First-principles data

Ca2GeSi in P21/m was studied in r²SCAN, where its imaginary dielectric function ε2 (interband only) at 3 eV equals 13 and its imaginary dielectric function ε2 (interband only) at 5 eV equals 7.2.
Within r²SCAN, La3Zn3Si2 in Cmcm is found to have an imaginary dielectric function ε2 (interband only) at 0.5 eV of 48, an imaginary dielectric function ε2 (interband only) at 0.75 eV of 27, an imaginary dielectric function ε2 (interband only) at 1 eV of 24, an imaginary dielectric function ε2 (interband only) at 1.25 eV of 23, an imaginary dielectric function ε2 (interband only) at 1.5 eV of 22 and an imaginary dielectric function ε2 (interband only) at 2 eV of 18.
Within r²SCAN, Pd2Pt7GaSb2 in Cmmm is found to have an imaginary dielectric function ε2 (interband only) at 3 eV of 17 and an imaginary dielectric function ε2 (interband only) at 5 eV of 7.5.
Within r²SCAN, spinel CuCr2Se4 is found to have an imaginary dielectric function ε2 (interband only) at 0.5 eV of 31, an imaginary dielectric function ε2 (interband only) at 0.75 eV of 25, an imaginary dielectric function ε2 (interband only) at 1 eV of 5.1, an imaginary dielectric function ε2 (interband only) at 1.25 eV of 3.1, an imaginary dielectric function ε2 (interband only) at 1.5 eV of 4.3 and an imaginary dielectric function ε2 (interband only) at 2 eV of 8.4.
Within r²SCAN, yttrium monosilicide in Pnma is found to have an imaginary dielectric function ε2 (interband only) at 0.5 eV of 13, an imaginary dielectric function ε2 (interband only) at 0.75 eV of 24, an imaginary dielectric function ε2 (interband only) at 1 eV of 22, an imaginary dielectric function ε2 (interband only) at 1.25 eV of 15, an imaginary dielectric function ε2 (interband only) at 1.5 eV of 14 and an imaginary dielectric function ε2 (interband only) at 2 eV of 13.
Within r²SCAN, CuAl in Cm is found to have an imaginary dielectric function ε2 (interband only) at 3 eV of 14 and an imaginary dielectric function ε2 (interband only) at 5 eV of 6.6.
Within r²SCAN, NiIr in C2/m is found to have an imaginary dielectric function ε2 (interband only) at 0.5 eV of 138, an imaginary dielectric function ε2 (interband only) at 0.75 eV of 115, an imaginary dielectric function ε2 (interband only) at 1 eV of 96, an imaginary dielectric function ε2 (interband only) at 1.25 eV of 75, an imaginary dielectric function ε2 (interband only) at 1.5 eV of 61 and an imaginary dielectric function ε2 (interband only) at 2 eV of 33.
TiTaV4 in F-43m was studied in r²SCAN, where its imaginary dielectric function ε2 (interband only) at 0.5 eV equals 90, its imaginary dielectric function ε2 (interband only) at 0.75 eV equals 42, its imaginary dielectric function ε2 (interband only) at 1 eV equals 38, its imaginary dielectric function ε2 (interband only) at 1.25 eV equals 33, its imaginary dielectric function ε2 (interband only) at 1.5 eV equals 32 and its imaginary dielectric function ε2 (interband only) at 2 eV equals 43.
Within r²SCAN, Au5Zn2 in Ibam is found to have an imaginary dielectric function ε2 (interband only) at 0.5 eV of 131, an imaginary dielectric function ε2 (interband only) at 0.75 eV of 68, an imaginary dielectric function ε2 (interband only) at 1 eV of 48, an imaginary dielectric function ε2 (interband only) at 1.25 eV of 30, an imaginary dielectric function ε2 (interband only) at 1.5 eV of 22 and an imaginary dielectric function ε2 (interband only) at 2 eV of 12.
La6AsP2Se3 in C2/m was studied in r2SCAN+rVV10, where its imaginary dielectric function ε2 (interband only) at 0.5 eV equals 11, its imaginary dielectric function ε2 (interband only) at 0.75 eV equals 3.9, its imaginary dielectric function ε2 (interband only) at 1 eV equals 1.5, its imaginary dielectric function ε2 (interband only) at 1.25 eV equals 0.70, its imaginary dielectric function ε2 (interband only) at 1.5 eV equals 0.44 and its imaginary dielectric function ε2 (interband only) at 2 eV equals 0.86.
LaScMg2 in P4/mmm was studied in r²SCAN, where its imaginary dielectric function ε2 (interband only) at 0.5 eV equals 55, its imaginary dielectric function ε2 (interband only) at 0.75 eV equals 44, its imaginary dielectric function ε2 (interband only) at 1 eV equals 39, its imaginary dielectric function ε2 (interband only) at 1.25 eV equals 27, its imaginary dielectric function ε2 (interband only) at 1.5 eV equals 24 and its imaginary dielectric function ε2 (interband only) at 2 eV equals 18.
Sc7Sb in Fm-3m was studied in r²SCAN, where its imaginary dielectric function ε2 (interband only) at 0.5 eV equals 58, its imaginary dielectric function ε2 (interband only) at 0.75 eV equals 46, its imaginary dielectric function ε2 (interband only) at 1 eV equals 34, its imaginary dielectric function ε2 (interband only) at 1.25 eV equals 27, its imaginary dielectric function ε2 (interband only) at 1.5 eV equals 27 and its imaginary dielectric function ε2 (interband only) at 2 eV equals 17.